rev-vdW-DF2//r2SCAN+rVV10 run on LiF(100) surface, reaction Li* + F* + HI(g) → Li vacancy + LiI(g) + HF(g) at a top Li atom (originally bonded to 5 F), 1.18 nm² cell (remark: r2SCAN+rVV10 missed its lab check on which materials etch) finished: energy change of the overall reaction per etched atom = 3.43 eV
r2SCAN+rVV10 run on NiCl₂(10-14) surface, reaction Ni* + 2 Cl* + 2 C2H6(g) → Ni vacancy + Ni(C2H5)2(g) + 2 HCl(g) at a top Ni atom (originally bonded to 5 Cl), 1.44 nm² cell (remark: this method missed its lab check on which materials etch) finished: energy change of the overall reaction per etched atom = 6.40 eV
ωB97M-V//r2SCAN+rVV10 run on fluorinated m-ZrO₂(-111) with 18.0 F/nm², reaction Zr* + 4 F* + 4 SiBr4(g) → Zr vacancy + ZrBr4(g) + 4 SiFBr3(g) at a top Zr atom (originally bonded to already come out onto the surface, 6.4 Å from its site, and has 6 F), in a rebuilt form of the surface, 1.33 nm² cell (remark: r2SCAN+rVV10 missed its lab check on which materials etch; the surface has many rebuilt forms, and lower ones may exist; the surface is metastable, as it has a lower form) finished: energy change of the overall reaction per etched atom = 1.24 eV
r2SCAN+rVV10 run on adsorbate-free m-HfO₂(-111), reaction Hf* + 4 iPrOH(g) → Hf vacancy holding 4 H + Hf(OiPr)4(g) at a top Hf atom (originally bonded to 6 O), 1.31 nm² cell (remark: this method missed its lab check on which materials etch; the last uptake includes an O atom's return to its site) finished: energy change of the overall reaction per etched atom = -0.72 eV
HSE06-D3(BJ)//r2SCAN+rVV10 run on am-Al₂O₃ with 7.2 F per nm² of surface, reaction Al* + 3 F* + 2 Hhfac(g) → Al vacancy + AlF(hfac)2(g) + 2 HF(g) at a top Al atom (originally bonded to 2 O and 2 F), 1.11 nm² cell (remark: r2SCAN+rVV10 missed its lab check on which materials etch; one patch of a glass that a learned potential made; the surface is metastable, as it has a lower form) finished: energy change of the overall reaction per etched atom = 2.18 eV
HSE06-D3(BJ)//r2SCAN+rVV10 run on HfF₄ (bulk) in C2/c, etch reaction HfF4(s) + 3 HI(g) → HfFI3(g) + 3 HF(g) (remark: only r2SCAN+rVV10 has a lab check's verdict) finished: energy change of the overall reaction per etched atom = 3.03 eV
r2SCAN+rVV10 run on CuCl2(001), reaction Cu* + 2 Cl* + 2 HBr(g) → Cu vacancy + CuBr2(g) + 2 HCl(g) at a top Cu atom (originally bonded to 4 Cl), 1.67 nm² cell (remark: this method missed its lab check on which materials etch; a lower magnetic state may exist) finished: energy change of the overall reaction per etched atom = 3.14 eV
RPBE//r2SCAN+rVV10 run on β-ZrF₄(-111) surface, reaction Zr* + 4 F* + HCl(g) → Zr vacancy + ZrF3Cl(g) + HF(g) at a top Zr atom (originally bonded to 6 F), 1.80 nm² cell (remark: r2SCAN+rVV10 missed its lab check on which materials etch) finished: energy change of the overall reaction per etched atom = 0.76 eV
r2SCAN+rVV10 run on fluorinated rutile SnO₂(110) surface with F coverage of 9.3 nm⁻², reaction Sn* + 4 F* + 3 H2(g) → Sn vacancy + SnH3F(g) + 3 HF(g) at a top Sn atom (originally bonded to 5 O and 1 F), 1.29 nm² cell (remark: this method missed its lab check on which materials etch; sensitive to the slab's thickness) finished: energy change of the overall reaction per etched atom = 7.05 eV
r2SCAN+rVV10 run on MgCl₂(10-14) surface, reaction Mg* + 2 Cl* + TMEDA(g) → Mg vacancy + MgCl2(TMEDA)(g) (TMEDA = tetramethylethylenediamine) at a top Mg atom (originally bonded to 5 Cl), 1.56 nm² cell (remark: not checked against measurements) finished: energy change of the overall reaction per etched atom = 0.98 eV
r2SCAN+rVV10 run on CoCl₂ (bulk) in R-3m, etch reaction CoCl2(s) + 2 C2H6(g) → Co(C2H5)2(g) + 2 HCl(g) (remark: another spin state is close in energy) finished: energy change of the overall reaction per etched atom = 6.10 eV
HSE06-D3(BJ)//r2SCAN+rVV10 run on YF₃(010) surface, reaction Y* + 3 F* + 3 HNMe2(g) → Y vacancy + Y(NMe2)3(g) + 3 HF(g) at a top Y atom (originally bonded to 8 F), 1.66 nm² cell (remark: r2SCAN+rVV10 missed its lab check on which materials etch) finished: energy change of the overall reaction per etched atom = 10.16 eV
r2SCAN+rVV10 run on Rh(111) with an adatom, reaction Rh* + 3 HCOOH(g) → Rh(HCOO)3(g) + 1.5 H2(g) at the added Rh atom (originally bonded to 3 Rh), 1.55 nm² cell (remark: not checked against measurements; r2SCAN+rVV10's magnetism here may be an artefact) finished: energy change of the overall reaction per etched atom = 0.52 eV
HSE06-D3(BJ)//r2SCAN+rVV10 run on fluorine-passivated wurtzite ZnO(10-10) with 11.9 fluorine atoms per nm², reaction Zn* + 2 F* + HBr(g) → Zn vacancy + ZnFBr(g) + HF(g) at a top Zn atom (originally bonded to 4 F and 1 O), 1.34 nm² cell (remark: r2SCAN+rVV10 missed its lab check on which materials etch; the surface is metastable, as it has a lower form) finished: energy change of the overall reaction per etched atom = 1.67 eV
ωB97M-V//r2SCAN+rVV10 run on GaF₃(01-12) + 1 GaF₃ unit, reaction Ga* + 3 F* + 2 Al(CH3)3(g) → GaF(CH3)2(g) + 2 AlF(CH3)2(g) at the added Ga atom (originally bonded to 6 F), 2.01 nm² cell (remark: r2SCAN+rVV10 missed its lab check on which materials etch) finished: energy change of the overall reaction per etched atom = 0.05 eV
RPBE//r2SCAN+rVV10 run on ZnCl₂(100) (δ polymorph), reaction Zn* + 2 Cl* + 2 THF(g) → Zn vacancy + ZnCl2(THF)2(g) at a top Zn atom (originally bonded to 4 Cl), 1.82 nm² cell (remark: not checked against measurements) finished: energy change of the overall reaction per etched atom = 0.64 eV
HSE06-D3(BJ)//r2SCAN+rVV10 run on InF3(01-12), reaction In* + 3 F* + 2 HI(g) → In vacancy + InFI2(g) + 2 HF(g) at a top In atom (originally bonded to 6 F), 1.17 nm² cell (remark: r2SCAN+rVV10 missed its lab check on which materials etch) finished: energy change of the overall reaction per etched atom = 2.63 eV
RPBE//r2SCAN+rVV10 run on F-covered bixbyite In₂O₃(111) with 3.4 F atoms per nm², reaction In* + 3 F* + 2 Al(CH3)3(g) → In vacancy + InF(CH3)2(g) + 2 AlF(CH3)2(g) at a top In atom (originally bonded to 3 O and 3 F), 1.78 nm² cell (remark: r2SCAN+rVV10 missed its lab check on which materials etch) finished: energy change of the overall reaction per etched atom = 1.06 eV
rev-vdW-DF2//r2SCAN+rVV10 run on LaCl₃ (bulk) in P63/m, etch reaction LaCl3(s) + 2 Hhfac(g) → LaCl(hfac)2(g) + 2 HCl(g) (remark: only r2SCAN+rVV10 has a lab check's verdict) finished: energy change of the overall reaction per etched atom = 2.21 eV
RPBE//r2SCAN+rVV10 run on Ga₂O₃ (bulk) in C2/m, etch reaction 1/2 Ga2O3(s) + 3 Hacnac(g) → Ga(acnac)3(g) + 1.5 H2O(g) (acnac = 4-iminopent-2-en-2-olate) (remark: only r2SCAN+rVV10 has a lab check's verdict) finished: energy change of the overall reaction per etched atom = 0.38 eV
rev-vdW-DF2//r2SCAN+rVV10 run on CaF₂(111) surface, reaction Ca* + 2 F* + CH3COOH(g) → Ca vacancy + CaF(CH3COO)(g) + HF(g) at a top Ca atom (originally bonded to 7 F), 1.52 nm² cell (remark: r2SCAN+rVV10 missed its lab check on which materials etch) finished: energy change of the overall reaction per etched atom = 5.57 eV
rev-vdW-DF2//r2SCAN+rVV10 run on amorphous AlF₃ (a-AlF₃), reaction Al* + 3 F* + HCOOH(g) → Al vacancy + AlF2(HCOO)(g) + HF(g) at a top Al atom (originally bonded to 5 F), 1.39 nm² cell (remark: r2SCAN+rVV10 missed its lab check on which materials etch; one site of one small amorphous model) finished: energy change of the overall reaction per etched atom = 3.43 eV
RPBE//r2SCAN+rVV10 run on ZnF₂(110) surface, reaction Zn* + 2 F* + 2 SiCl4(g) → Zn vacancy + ZnCl2(g) + 2 SiFCl3(g) at a top Zn atom (originally bonded to 5 F), 1.65 nm² cell (remark: r2SCAN+rVV10 missed its lab check on which materials etch) finished: energy change of the overall reaction per etched atom = -0.32 eV
HSE06-D3(BJ)//r2SCAN+rVV10 run on LaF₃(0001) surface, reaction La* + 3 F* + Si(CH3)3(OCH3)(g) → La vacancy + LaF2(OCH3)(g) + SiF(CH3)3(g) at a top La atom (originally bonded to 9 F), 1.33 nm² cell (remark: r2SCAN+rVV10 missed its lab check on which materials etch) finished: energy change of the overall reaction per etched atom = 5.96 eV